Calculations on dissociation of adsorbed SiH3Cl into SiH3* and Cl* on Si-terminated C54 TiSi2(111) with rev-vdW-DF2 yield a length of the breaking Si-Cl bond in the transition state of 2.58 Å, a magnitude of the imaginary frequency at the transition state in the rigid-slab approximation of 112 cm⁻¹, a net QTAIM charge on the adsorbate in the transition state of -0.61 e and a ΔZPE‡ (forward) of -0.04 eV.
Calculations on SiCl3N(CH3)2_ads → SiCl2N(CH3)2_ads + Cl_ads on silicon-terminated CoSi2(111) with rev-vdW-DF2 yield a length of the breaking Si-Cl bond in the transition state of 2.14 Å, a magnitude of the imaginary frequency at the transition state in the rigid-slab approximation of 67 cm⁻¹, a net QTAIM charge on the adsorbate in the transition state of -0.46 e and a ΔZPE‡ (forward) of -0.01 eV.
Calculations on SiClF2_ads → SiF2_ads + Cl_ads on silicon-terminated Mo3Si(110) with rev-vdW-DF2 yield a length of the breaking Si-Cl bond in the transition state of 3.23 Å, a magnitude of the imaginary frequency at the transition state in the rigid-slab approximation of 38 cm⁻¹, a net QTAIM charge on the adsorbate in the transition state of -0.72 e and a ΔZPE‡ (forward) of -0.02 eV.
With rev-vdW-DF2, we obtain for the elementary step SiH3Cl* + * → SiH3* + Cl* on tetragonal MoSi2(112) with Si termination a length of the breaking Si-Cl bond in the transition state of 2.28 Å, a magnitude of the imaginary frequency at the transition state in the rigid-slab approximation of 156 cm⁻¹, a net QTAIM charge on the adsorbate in the transition state of -0.17 e and a ΔZPE‡ (forward) of -0.03 eV.
Calculations on the reaction SiHCl* → SiH* + Cl* on Co/Si-terminated CoSi(100) with rev-vdW-DF2 yield a length of the breaking Si-Cl bond in the transition state of 2.70 Å, a magnitude of the imaginary frequency at the transition state in the rigid-slab approximation of 27 cm⁻¹, a net QTAIM charge on the adsorbate in the transition state of -0.18 e and a ΔZPE‡ (forward) of -0.02 eV.
With rev-vdW-DF2, we obtain for the splitting of surface-bound SiCl2OCH(CH2N(CH3)2)(CH3) into surface-bound SiClOCH(CH2N(CH3)2)(CH3) and one chlorine adatom on the Ni-terminated (100) face of δ-phase Ni2Si (unit cell with b < a < c) a length of the breaking Si-Cl bond in the transition state of 2.94 Å, a magnitude of the imaginary frequency at the transition state in the rigid-slab approximation of 60 cm⁻¹, a net QTAIM charge on the adsorbate in the transition state of -0.10 e and a ΔZPE‡ (forward) of -0.01 eV.
With rev-vdW-DF2, we obtain for the reaction cyclo[CH(SiCl3)CHCHCHCH]* → cyclo[CH(SiCl2)CHCHCHCH]* + Cl* on Si-terminated TiSi(210) (axes b < c < a) a length of the breaking Si-Cl bond in the transition state of 2.22 Å, a magnitude of the imaginary frequency at the transition state in the rigid-slab approximation of 112 cm⁻¹, a net QTAIM charge on the adsorbate in the transition state of -1.29 e and a ΔZPE‡ (forward) of -0.08 eV.
With rev-vdW-DF2, we obtain for SiCl2OC(CH3)(CHC(CH3)(O))_ad → SiClOC(CH3)(CHC(CH3)(O))_ad + Cl_ad on RuSi(110) (CsCl prototype, Ru/Si termination) (remark: the saddle has no imaginary mode on a rigid slab) a length of the breaking Si-Cl bond in the transition state of 3.92 Å, a net QTAIM charge on the adsorbate in the transition state of -0.53 e and a ΔZPE‡ (forward) of -0.02 eV.
With rev-vdW-DF2, we obtain for SiClN(CH3)2_ads → SiN(CH3)2_ads + Cl_ads on silicon-terminated NiSi2(111) a length of the breaking Si-Cl bond in the transition state of 2.38 Å, a magnitude of the imaginary frequency at the transition state in the rigid-slab approximation of 87 cm⁻¹, a net QTAIM charge on the adsorbate in the transition state of -0.17 e and a ΔZPE‡ (forward) of -0.05 eV.
With rev-vdW-DF2, we obtain for SiClF(ads) → SiF(ads) + Cl(ads) on Si-terminated RhSi(011) (MnP type, axes b < a < c) a length of the breaking Si-Cl bond in the transition state of 3.46 Å, a magnitude of the imaginary frequency at the transition state in the rigid-slab approximation of 112 cm⁻¹, a net QTAIM charge on the adsorbate in the transition state of -0.03 e and a ΔZPE‡ (forward) of -0.02 eV.
Calculations on SiClN(CH3)2* → SiN(CH3)2* + Cl* on Ni/Si-terminated NiSi(111) with rev-vdW-DF2 yield a length of the breaking Si-Cl bond in the transition state of 2.94 Å, a magnitude of the imaginary frequency at the transition state in the rigid-slab approximation of 85 cm⁻¹, a net QTAIM charge on the adsorbate in the transition state of -0.79 e and a ΔZPE‡ (forward) of -0.02 eV.
Calculations on SiCl3F_ads → SiCl2F_ads + Cl_ads on silicon-terminated Mo5Si3(110) with rev-vdW-DF2 yield a length of the breaking Si-Cl bond in the transition state of 2.21 Å, a magnitude of the imaginary frequency at the transition state in the rigid-slab approximation of 78 cm⁻¹, a net QTAIM charge on the adsorbate in the transition state of -0.28 e and a ΔZPE‡ (forward) of -0.03 eV.